Computed values

ZnGa2SiSb4 (Pmn21) was studied in HSE06+D3, where its formation energy per atom equals -0.07 eV per atom.
Within DFT (r2SCAN), Tl$_3$GeO$_6$ (No. 36) is found to have a formation energy per atom of -1.03 eV per atom.